WMoS3Se in Cm, no. 8, two-dimensional structure, 3 ML
functional: HSE06+D3(BJ)
remark: doubtful
CBM depth below vacuum: 5.11 eV

SrCa2Te3 in Immm, (010) surface, 9.6 Å film
functional: hybrid DFT (HSE06)
CBM depth below vacuum: 2.42 eV

Hg3ZnSe2Te2 in R3m, no. 160, (11-20) surface plane, 8.8 Å slab
functional: HISS
CBM depth below vacuum: 4.12 eV

Ge2STe in Pmc21, sheet, 4 layers
functional: optB88-vdW
remark: doubtful
CBM depth below vacuum: 3.64 eV

CaPtP in Pmc2_1, no. 26, (1 1 0) surface plane, 11.5 Å slab
functional: DFT (r2SCAN)
CBM depth below vacuum: 3.46 eV

SnGeS3 in P2_1/c, no. 14, two-dimensional structure, 2 ML
functional: rev-vdW-DF2
CBM depth below vacuum: 4.04 eV

WMo2S6 in Cm, no. 8, two-dimensional structure, 1 monolayer
functional: HSE12+SOC
CBM depth below vacuum: 4.19 eV

Cs2CdGeTe4 in I-42m, no. 121, (1 0 0) surface plane, 9.0 Å slab
functional: HISS+SOC
CBM depth below vacuum: 3.52 eV

YScCSe in P6_3mc, no. 186, (11-20) surface plane, 9.0 Å slab
functional: hybrid DFT (HSE06)
remark: doubtful: this k-mesh is coarse for a metal
CBM depth below vacuum: 3.36 eV

CsPdTe in C2/m, no. 12, (0 1 0) surface plane, 4.6 Å slab
functional: DFT-PBEsol
CBM depth below vacuum: 3.15 eV

rhombohedral BaBiO3 in R-3, no. 148, (10-10) surface plane, 7.1 Å slab
functional: AM05
CBM depth below vacuum: 3.74 eV

BiSb2GaSe6 in Cm, no. 8, two-dimensional structure, 3 ML
functional: BEEF-vdW
remark: doubtful
CBM depth below vacuum: 5.21 eV

LiCrBr4 in P2/m, sheet, 3 layers
functional: LDA+U
CBM depth below vacuum: 5.70 eV

CuAsO2, neutral O vacancy in a sheet, 32-atom cell
functional: HISS
remark: doubtful
CBM depth below vacuum: 2.02 eV

RbBS3 in P2_1/c, no. 14, (0 0 1) surface plane, 8.4 Å slab
functional: HISS
CBM depth below vacuum: 1.79 eV

Ca2RuH6 in Fm-3m, no. 225, (1 1 1) surface plane, 8.2 Å slab
functional: hybrid DFT (HSE06)
CBM depth below vacuum: 0.85 eV

MgZnTe2 in I-42d, no. 122, (1 1 0) surface plane, 15.5 Å slab
functional: r²SCAN+rVV10
CBM depth below vacuum: 3.20 eV

RbGaPH in P3m1, no. 156, (11-20) surface plane, 5.9 Å slab
functional: r²SCAN+D3(BJ)
CBM depth below vacuum: 2.12 eV

CdHgS2 in P3m1, no. 156, (11-20) surface plane, 10.4 Å slab
functional: DFT-PBEsol
CBM depth below vacuum: 4.56 eV

KZn4P3 in R-3m, no. 166, (11-20) surface plane, 8.0 Å slab
functional: DFT (LDA)
CBM depth below vacuum: 3.40 eV

PbSn2Te3 in Immm, no. 71, (0 1 0) surface plane, 12.7 Å slab
functional: hybrid DFT (HSE06)
CBM depth below vacuum: 3.39 eV

CuIn2AsSe2 in I-4m2, (100) surface, 8.4 Å film
functional: AM05
CBM depth below vacuum: 4.31 eV

Cs2CaClI3 in Immm, no. 71, (0 1 0) surface plane, 15.1 Å slab
functional: HSEsol
CBM depth below vacuum: 1.58 eV

FeWO4Cl in P4/nmm, no. 129, two-dimensional structure, 1 monolayer
functional: rVV10
remark: not the ground state
CBM depth below vacuum: 6.71 eV

Pb3CdS4 in Imm2, no. 44, (1 0 0) surface plane, 10.1 Å slab
functional: DFT (r2SCAN)
CBM depth below vacuum: 4.09 eV

W2Mo3S2Se8, two-dimensional structure
functional: WC
CBM depth below vacuum: 3.95 eV

CsBeF3 in P212121, (001) surface, 12.9 Å film
functional: HISS+SOC
CBM depth below vacuum: 0.42 eV

BiSbS3 in C2/m, sheet, 2 layers
functional: vdW-DF2
CBM depth below vacuum: 5.54 eV

ZrS2 in R-3m, no. 166, two-dimensional structure, 1 monolayer
functional: r²SCAN+D3(BJ)-ATM
CBM depth below vacuum: 5.24 eV

BaPdO3 in C2/m, no. 12, (1 0 0) surface plane, 9.7 Å slab
functional: SOGGA
CBM depth below vacuum: 2.09 eV

RuPSe in P2_1/c, no. 14, (0 1 0) surface plane, 5.9 Å slab
functional: rev-vdW-DF2
CBM depth below vacuum: 4.86 eV

Cu2SiS3 in Fdd2, (010) surface, 5.5 Å film
functional: DFT (LDA)
remark: doubtful: the result may owe much to the strain of another method's geometry
CBM depth below vacuum: 5.07 eV